NbTaAl2O8 (Cm) | DFT (PBEsol) | mean distance from Ta to its 6 nearest neighbours: 2.006 Å | mean distance from Nb to its 6 nearest neighbours: 2.011 Å
Ta5HfN6 (C2/m) | DFT (PBE) | mean distance from Ta to its 6 nearest neighbours: 2.234 Å
HfTa2WO8 (P-1) | DFT (PBEsol) | mean distance from Ta to its 6 nearest neighbours: 2.033 Å
NbTaV2S8 (Immm) | DFT (PBEsol) | mean distance from Ta to its 6 nearest neighbours: 2.429 Å